First-principles data

PBEsol ΔSCF on HSE06 geometries predicts that a Si atom (bonded to 1 F at 1.57 Å and 3 O at 1.60 Å; bonded to the added F; 3.7 Å into the amorphous SiO2 from the interface) at an O dangling bond (backed by one Si) with F in place of the O (charge 0; 3.9 Å into the amorphous SiO2 from the interface) in a stack of SiO2 on (001) silicon (remark: atoms' shifts narrowly missed their lab check; one small model of the interface; the frozen core made Si's shifts 12% too large in test molecules; includes this model's interface dipole) has a core-level Si 2p binding-energy shift (relative to the mean line inside the Si without the defect) of 4.01 eV, an initial-state part of the Si 2p shift (relative to the mean line inside the Si without the defect) of 1.53 eV and a final-state (screening) part of the Si 2p shift (relative to the mean line inside the Si without the defect) of 2.48 eV.
r2SCAN ΔSCF gives Se on Si's site next to interstitial Cl in diamond cubic Si [Fd-3m] (charge +1, atom: Si with 3 Si at 2.34 to 2.37 Å and 1 Se at 2.45 Å, 2.5 Å from the defect) (remark: such values missed their lab check; one k-point can split like atoms by about 0.3 eV; the frozen core may make Si's shifts 10 to 20% too large) a core-level Si 2p binding-energy shift (relative to the perfect crystal) of 0.81 eV, an initial-state part of the Si 2p shift (relative to the perfect crystal) of 0.96 eV and a final-state (screening) part of the Si 2p shift (relative to the perfect crystal) of -0.15 eV.
HSE06 ΔSCF gives a Si atom (bonded to 4 C at 1.85 to 1.90 Å; 1.8 Å from the defect's centre; 1.3 Å into the 4H-SiC from the interface at the C face (000-1) of 4H-SiC) at a C dangling bond (backed by three Si) (charge 0; spin moment 1 μB; 0.9 Å into the 4H-SiC from the interface at the C face (000-1) of 4H-SiC) in a stack of 4H-SiC/SiO2 heterostructure formed on the polar faces (model no. 3) (remark: atoms' shifts narrowly missed their lab check; one small model of the interface; the mean of any spin-split line; the frozen core made Si's shifts 12% too large in test molecules) a core-level Si 2p binding-energy shift (relative to the mean line inside the 4H-SiC without the defect) of 0.15 eV.
PBEsol ΔSCF on r2SCAN geometries predicts that a nearest-neighbor H_i–C_Si pair in 4H-CSi (4H polytype, charge -1, on the Si site with 4 C at 1.88 to 1.89 Å, atom: Si with 4 C at 1.78 to 1.92 Å, 2.6 Å from the defect) (remark: such values missed their lab check; the frozen core may make Si's shifts 10 to 20% too large) has a core-level Si 2p binding-energy shift (relative to the same site in the perfect crystal) of -0.91 eV and a core-level Si 2p binding-energy shift (relative to the mean over Si's sites in the perfect crystal) of -0.89 eV.
PBEsol ΔSCF on HSE06 geometries predicts that a Si atom (bonded to 3 O at 1.63 to 1.64 Å and 1 Si at 2.27 Å; 1.1 Å from the defect's centre; 0.3 Å into the Si0.75Ge0.25 from the interface) at a regular Si-Si bond (charge 0; 1.4 Å into the Si0.75Ge0.25 from the interface) in a stack of SiO2/Si0.75Ge0.25(001) strained to Si (remark: atoms' shifts narrowly missed their lab check; one small model of the interface; the alloy is an ordered stand-in; atoms move off their sites; the frozen core made Si's shifts 12% too large in test molecules) has a core-level Si 2p binding-energy shift (relative to the same atom without the defect) of 1.04 eV, an initial-state part of the Si 2p shift (relative to the same atom without the defect) of 0.59 eV and a final-state (screening) part of the Si 2p shift (relative to the same atom without the defect) of 0.45 eV.
PBEsol ΔSCF on r2SCAN geometries gives a nearest-neighbor V_O–V_O pair in HfO4Si [I41/amd] (charge 0, atom: Si with 2 O at 1.70 Å, 1.5 Å from the defect) (remark: such values missed their lab check; the frozen core may make Si's shifts 10 to 20% too large) a core-level Si 2p binding-energy shift (relative to the perfect crystal) of -1.73 eV.
HSE06 ΔSCF on r2SCAN geometries predicts that a vacancy of Si in α-quartz SiO2 [P3221] (charge -4, atom: Si with 4 O at 1.54 to 1.67 Å, 3.0 Å from the defect) (remark: such values missed their lab check; an unsure alignment; the frozen core may make Si's shifts 10 to 20% too large) has a core-level Si 2p binding-energy shift (relative to the perfect crystal) of -4.31 eV.
r2SCAN ΔSCF predicts that a nearest-neighbor V_Si–O_N pair in sinoite (N2OSi2) (charge -3, atom: Si with 3 O at 1.60 to 1.67 Å and 1 N at 1.73 Å, part of the defect) (remark: such values missed their lab check; the frozen core may make Si's shifts 10 to 20% too large) has a core-level Si 2p binding-energy shift (relative to the perfect crystal) of -1.19 eV, an initial-state part of the Si 2p shift (relative to the perfect crystal) of -1.41 eV and a final-state (screening) part of the Si 2p shift (relative to the perfect crystal) of 0.22 eV.
PBEsol ΔSCF on HSE06 geometries predicts that a Si atom (bonded to 1 O at 1.70 Å and 2 Si at 2.42 to 2.43 Å; 0.0 Å from the defect's centre; 0.1 Å into the Si from the Si/SiO2 interface at the channel's lower face) at a Si dangling bond (backed by two Si and one O) (charge -1; 0.1 Å into the Si from the Si/SiO2 interface at the channel's lower face) in a stack of HfO2/SiO2 on Si(001) (remark: atoms' shifts narrowly missed their lab check; one small model of the interface; the frozen core made Si's shifts 12% too large in test molecules) has a core-level Si 2p binding-energy shift (relative to the same atom without the defect) of -1.37 eV, an initial-state part of the Si 2p shift (relative to the same atom without the defect) of -1.04 eV and a final-state (screening) part of the Si 2p shift (relative to the same atom without the defect) of -0.33 eV.
r2SCAN ΔSCF gives Ge on Si's site next to a vacancy of N in β-Si3N4 [P63/m] (charge -1, on the N site with 3 Si at 1.73 to 1.74 Å, atom: Si with 3 N at 1.73 to 1.80 Å, 1.7 Å from the defect) (remark: such values missed their lab check; the frozen core may make Si's shifts 10 to 20% too large) a core-level Si 2p binding-energy shift (relative to the perfect crystal) of -1.54 eV, an initial-state part of the Si 2p shift (relative to the perfect crystal) of -0.95 eV and a final-state (screening) part of the Si 2p shift (relative to the perfect crystal) of -0.59 eV.
HSE06 ΔSCF gives a Si atom (bonded to 1 O at 1.67 Å, 2 Si at 2.39 to 2.45 Å and 1 Hf at 2.93 Å; 1.4 Å from the defect's centre; 0.2 Å into the Si from the interface) at an O vacancy (charge 0; 0.9 Å into the amorphous HfO2 from the interface) in a stack of HfO2 on (001) silicon (remark: atoms' shifts narrowly missed their lab check; one small model of the interface; the frozen core made Si's shifts 12% too large in test molecules) a core-level Si 2p binding-energy shift (relative to the same atom without the defect) of -1.13 eV.